DFT results

We ran DFT (LDA) on rutile germanium(IV) oxide (initial symmetry Pnnm) and found that its energy relative to the rutile structure is 0.000 meV/atom.